DFT results

Zn deposited on BeTe (110) by r2SCAN => energy per unit interface area 0.449 J/m2
VSi2 deposited on BP (001) by r2SCAN => energy per unit interface area 1.98 J/m2
K deposited on InP (001) by r2SCAN => energy per unit interface area -0.255 J/m2
Y deposited on InAlP2 (001) by r2SCAN => energy per unit interface area -2.97 J/m2
IrSi on AlGaSb2(110) by r2SCAN => energy per unit interface area 0.760 J/m2
Au on CdS(0001) by r2SCAN => energy per unit interface area 0.509 J/m2
Pt deposited on BP (001) by r2SCAN => energy per unit interface area -0.637 J/m2
RuO2 deposited on GaAs (110) by r2SCAN => energy per unit interface area -2.04 J/m2